Calculated properties

monoclinic ordered K0.5Li0.5VO3 in C2/c, #15
functional: DFT (r2SCAN)
electron self-trapping energy: 0.80 eV
depth of the electron polaron state below the conduction band minimum: 1.83 eV